DFT results

1. amorphous indium gallium zinc oxide with an atomic ratio of In:Ga:Zn = 1:1:4, In atom (neighbours O at 2.07, 2.13, 2.17, 2.26, 2.34 and 2.35 Å; nearest metal Ga at 2.96 Å; 4.66 Å from the defect) at an O vacancy (charge +1; the missing O was bonded to 4 Zn; nearest metals Zn at 1.8 Å, Zn at 1.9 Å, Zn at 2.0 Å, Zn at 3.0 Å and Zn at 3.3 Å): HSE06 on r²SCAN geometries (remark: a learned potential made the glass; it may ionize in a larger cell; this form is never the stable one in HSE06) spin-up minus spin-down s-electron count in the atomic PAW sphere 0.005 electrons, p component of the local spin magnetization in the PAW sphere 0.001 electrons, atomic d spin population ρd within the PAW radius 0.000 electrons
2. gaseous RuCl, name: ruthenium monochloride: B2GP-PLYP-D3(BJ)//ωB97X-D3(BJ) (remark: not checked against measurements; includes a large, rough spin-orbit shift; not a one-electron transition, so may not be a spectrum's first strong band) electron affinity at the fixed neutral geometry 1.34 eV, VDE (anion) 1.46 eV
3. *COOH → *CO2 + *H on TaSi2(10-12) (Si-terminated): r²SCAN+rVV10//rev-vdW-DF2 (remark: the same calculation in rev-vdW-DF2 missed its lab check) activation barrier relative to the adsorbed reactant 0.80 eV
4. reaction Al(N(CH3)2)I2* → Al(N(CH3)2)I* + I* on Al-terminated θ-CuAl2(001): harmonic transition-state theory on optB88-vdW//rev-vdW-DF2 (remark: the same calculation in rev-vdW-DF2 missed its lab check on barriers) log₁₀ of the forward rate constant kf (s⁻¹) at 200 °C 11.7, log₁₀ of the forward rate constant kf (s⁻¹) at 300 °C 11.8, log₁₀ of the forward rate constant kf (s⁻¹) at 400 °C 11.9, log10 of the reverse rate constant in s⁻¹ at 300 °C, per site at unit coverages 10.2, log10 of the reactive sticking coefficient at 300 °C 0.0
5. gaseous Hf(vinyl)(OMe)3, name: trimethoxo(vinyl)hafnium: ωB97X-D3(BJ) net atomic charge of hafnium in the Hirshfeld scheme 0.83 e, q_Hirshfeld(vinyl) -0.22 e, Hirshfeld partial charge of each methoxide ligand -0.20 e
6. amorphous indium gallium zinc oxide with an atomic ratio of In:Ga:Zn = 1:4:1, O atom (bonded to 1 In and 3 Ga; to 1 In and 2 Ga without the defect; 2.70 Å from the defect) at an O vacancy (charge +2; the missing O was bonded to 1 In and 2 Ga; nearest metals Ga at 2.1 Å, Ga at 2.3 Å, Ga at 2.5 Å, In at 2.9 Å and Ga at 2.9 Å): HSE06 on r²SCAN geometries (remark: such values missed their lab check; a learned potential made the glass) ¹⁷O quadrupole coupling C_Q (eQV_zz/h) 4.72 MHz
7. CsCl-type NiBe: r2SCAN meta-GGA (remark: not checked against measurements; the lattice has imaginary phonons at 295 K in one or more functionals) PDOS_Ni-s(EF)/ΣPDOS(EF) 18 %, percentage Ni p character of the projected density of states at the Fermi level 4 %, Ni d contribution to the projected density of states at the Fermi level 66 %, PDOS_Be-s(EF)/ΣPDOS(EF) 3 %, percentage Be p character of the projected density of states at the Fermi level 9 %
8. α-Al2O3 (space group R-3c), F on O's site next to interstitial H, charge +1, spin 1/2, about C1 symmetry: HSE06 hybrid DFT (remark: this charge is never the stable one) spin population summed over all Al atoms 0.01 electrons, spin population summed over all F atoms 0.03 electrons, spin population summed over all H atoms 0.66 electrons, spin population summed over all O atoms 0.29 electrons
9. gas-phase reaction SiH3N(C(CH3)(NCH3))(CH3) → SiHN(C(CH3)(NCH3))(CH3) + H2: r²SCAN+rVV10//PBE0-D3(BJ) (remark: not checked against measurements) ΔHr(T = 298 K) 116.9 kJ mol⁻¹
10. an isolated pair of neutral Ba and Lu atoms, lowest electronic state found, spin-unrestricted: scalar-relativistic Hartree-Fock (remark: unlike r2SCAN's) net number of unpaired electrons at 0.5 Å 3, net number of unpaired electrons at 0.8 Å 3, net number of unpaired electrons at 0.9 Å 3, net number of unpaired electrons at 1.2 Å 3, net number of unpaired electrons at 1.6 Å 5, net number of unpaired electrons at 2.4 Å 1
11. an O vacancy near the interface of amorphous Al2O3 on amorphous SiO2, 2.1 Å into the amorphous Al2O3 from interface 2, at a site bonded to 3 Al, Fermi level at the VBM of amorphous Al2O3, against O2 molecules: HISS (remark: one site in one model; not checked against measurements) E_f (q = 0) 6.01 eV, E_f (q = -1) 12.00 eV, E_f (q = -2) 18.02 eV
12. bare W(110) vs. a-Ta2O5 (4.7 OH/nm²), initial uptake of tetrakis(dimethylamido)hafnium after the inhibitor trimethoxy(propyl)silane (100 Pa; a full layer wherever it stays), gas-phase precursor at a pressure of 10 Pa: transition-state theory on rev-vdW-DF2//r²SCAN+rVV10 (no better than guessing on published processes) (remark: this method missed its lab check on sticking probabilities; first steps on ideal surfaces, not a film's selectivity; one patch of a glass that a learned potential made; the slab has a lower form; this approach missed its lab check on selectivity; uptake on Ta2O5 may be too high) log10 of the W(110)/Ta2O5 uptake rate ratio at 150 °C -18.4
13. O vacancy in the vicinity of the a-Al2O3/a-ZrO2 interface, d = 0.3 Å from interface 2 into a-Al2O3, first shell 1 Al / 2 Zr, EF = EV (a-ZrO2), μ ref. O2 molecule: r2SCAN meta-GGA (remark: one site in one model; not checked against measurements) E_f (q = +1) 3.47 eV, E_f (q = 0) 6.30 eV
14. Cu substituting for Ru at the metastable form of the coincidence interface of RuAl(110) with O-terminated α-quartz SiO2(0001), substituting for Ru 2.6 Å from the interface plane, one solute atom per 1.26 nm², matched at 10:6 surface cells, rotated by 0°, SiO2 strained by 1.1% and -1%: r2SCAN meta-GGA (remark: not checked against measurements; an idealized interface, with no sites tried inside the SiO2; the partner has distorted; the clean interface may be only metastable; the host has moments that may be an artifact; the interface was relaxed in a higher electronic state) E_seg vs. substitutional solute in bulk RuAl (E_seg < 0: segregation favored) -0.15 eV
15. TiO2:Al (rutile, 2 Al_Ti + 1 V_O in 16 f.u.), lowest-energy configuration found, relaxed to zero stress, space group Cm: DFT (PBEsol) (remark: not checked against measurements) calculated E_gap 2.01 eV
16. the gas-phase dissociation GeO(OH)⁻ → GeO + OH⁻: ωB97M-V//ωB97X-D3(BJ) (remark: not checked against measurements) reaction energy for dissociation at 0 K 2.88 eV
17. Ga-Zn-O in the amorphous phase (Ga:Zn at. ratio 2:1), O atom (bonded to 2 Ga and 1 Zn; 3.60 Å from the defect) at interstitial H (charge -1; as a hydroxyl; nearest metals Ga at 2.5 Å, Ga at 2.5 Å, Zn at 2.9 Å, Ga at 3.0 Å and Ga at 3.2 Å): r2SCAN meta-GGA (remark: not checked against measurements; a learned potential made the glass; metals trap two of the electrons, and in HSE06 such forms are almost never as stable as charge +1; includes a lasting rearrangement of the glass; without the cell's charged background, about 0.2 eV higher per unit of positive charge; with the core hole its sign may differ) initial-state O 1s core-level binding energy shift relative to the O average in the defect-free film -0.11 eV, defect-induced initial-state shift in the O 1s binding energy of the same atom -0.07 eV
18. bare TiN(100), reaction InMe3 → C3H8In* + H* (by C-H scission, with the H going to the surface's N; InMe3 = trimethylindium), 1.16 nm² cell: RPBE//r²SCAN+rVV10 (remark: r2SCAN+rVV10 missed its lab check on barriers) activation barrier relative to the adsorbed state 1.37 eV, TS energy relative to separated reactants 1.54 eV
19. gaseous BCl(NH3), name: amminechloroboron: PBE0-D3(BJ)//ωB97X-D3(BJ) (remark: not checked against measurements; the ion is at best metastable) vertical detachment energy of the anion (weakly bound fragments) 1.86 eV
20. gaseous SF3, name: sulfur trifluoride: PBE0-D3(BJ)//ωB97X-D3(BJ) AIE 8.45 eV
21. reaction Al(CH3CH(CH2)CH3)2(Cp)* → Al(CH3CH(CH2)CH3)2* + (Cp)* on Al-terminated γ-TiAl(110): RPBE//rev-vdW-DF2 (remark: this method puts whole depositions too far uphill) reaction energy with each species adsorbed separately -0.89 eV
22. β-Si3N4 (space group P63/m, no. 176), complex of Si on the N site and Si-site Mg (Si_N–Mg_Si), Cs geometry, charge q = 0: RPBE at r²SCAN's lattice smallest bond length r(Si–N) at the defect centre 1.893 Å
23. zinc blende GeSi, Si-site Ru (Ru_Si): DD-RSH-CAM (remark: less sure for a partly filled d or f shell; a charge may not be stable) (−/0) defect level above the top of the valence band 0.96 eV, (−/0) defect level below the bottom of the conduction band 0.05 eV
24. an isolated pair of neutral Ca and Co atoms, lowest electronic state found, relative to the separate atoms: scalar-relativistic r²SCAN (remark: not checked against measurements; r2SCAN's free Co atom has a configuration that isn't the lowest in CCSD(T)) potential energy of interaction with the atoms 1.4 Å apart 5.435 eV, potential energy of interaction with the atoms 1.5 Å apart 2.542 eV, potential energy of interaction with the atoms 1.6 Å apart 1.072 eV, potential energy of interaction with the atoms 1.8 Å apart -0.424 eV, potential energy of interaction with the atoms 2 Å apart -1.006 eV
25. the reaction SiI3N(CH3)2* → N(CH3)2* + SiI3* on Si-terminated tetragonal MoSi2(112): optB88-vdW//rev-vdW-DF2 (remark: the same calculation in rev-vdW-DF2 missed its lab check; only an estimate, as no saddle converged; further bonds break past the saddle) activation barrier relative to the adsorbed reactant 0.55 eV, saddle-point energy with respect to the gaseous reactant -0.73 eV
26. clean Si(100)-p(2×2) with buckled dimers, surface Si atom (bonded to 3 Si, and to C of the adsorbate; 0.2 Å below the adsorbate-free surface's top heavy atom; one of 2 alike) beside reacted InMe3 (split into CH3In (on Si) and 2 × CH3 (on Si)), surface coverage 0.85 nm⁻²: r²SCAN on r²SCAN+rVV10 geometries (remark: other products may be lower) ground-state partial charge on Si from Bader analysis 0.74 e, atoms-in-molecules (AIM) charge on Si with the core vacancy present and its charge counted -0.65 e, range (max − min) of Si 2p3/2 shifts over like atoms in the initial-state approximation 0.18 eV
27. zinc blende AlAs (space group F-43m, no. 216), As-site I (I_As): G0W0 from r²SCAN + r²SCAN relaxation energies (remark: a charge may not be stable; not converged with the cell's size; not checked against measurements) (+/2+) defect level above the top of the valence band 1.81 eV, (0/+) defect level above the top of the valence band 1.91 eV
28. gaseous Ga(SiH3)2, name: bis(silyl)gallium: PBE0-D3(BJ)//ωB97X-D3(BJ) (remark: not checked against measurements) vertical ionization potential 7.12 eV, AIE 6.24 eV, electron affinity at the fixed neutral geometry 1.09 eV, adiabatic EA 1.85 eV, VDE (anion) 2.43 eV
29. amorphous indium gallium zinc oxide with an atomic ratio of In:Ga:Zn = 1:1:2, O atom (neighbours Ga at 1.89 Å (which has 4 O), Zn at 1.97 Å (5 O), Zn at 2.06 Å (4 O), In at 2.63 Å (6 O); 2.02 Å from the defect) at an O vacancy (charge +2; the missing O was bonded to 2 In and 2 Zn; nearest metals Zn at 2.0 Å, In at 2.4 Å, In at 2.4 Å, Zn at 3.0 Å and Ga at 3.4 Å): HSE06 on r²SCAN geometries (remark: such values missed their lab check; a learned potential made the glass; includes a lasting rearrangement of the glass) ¹⁷O quadrupole coupling C_Q (eQV_zz/h) -3.62 MHz, electric-field-gradient (EFG) asymmetry η 0.35
30. gas-phase reaction SiH3(iBu) → SiH3 + iBu: a collision-limit estimate on CCSD(T)//PBE0-D3(BJ) (remark: not checked against measurements) upper limit of log10 k∞ (k∞ in s⁻¹) at 200 °C -20.0, upper limit of log10 k∞ (k∞ in s⁻¹) at 300 °C -13.2, upper limit of log10 k∞ (k∞ in s⁻¹) at 400 °C -8.4
31. amorphous Si4O5N2, reaction Si-O + HF → Si-F + H-O of one molecule with one Si-O bond, lowest found in a search over such bonds: rev-vdW-DF2 on r²SCAN+rVV10 geometries (remark: the same calculation in r2SCAN+rVV10 missed its lab check on reaction energies; a learned potential made the glass; the attacked bond doesn't fully break) ΔE_rxn (vs. free molecule + empty glass, negative = favourable) -1.28 eV
32. scandium-doped tetragonal HfO2 (space group P42/nmc) with Sc on 12.5% of its cation sites and compensating vacancies on 3.12% of its O sites, no applied stress, one SQS realization with cell contents Hf28Sc4O62: r²SCAN+rVV10 (remark: not checked against measurements; the tetragonal cell is distorted, and is tetragonal only on average) minimum pseudocubic lattice parameter 5.058 Å, middle pseudocubic lattice parameter 5.058 Å, maximum pseudocubic lattice parameter 5.125 Å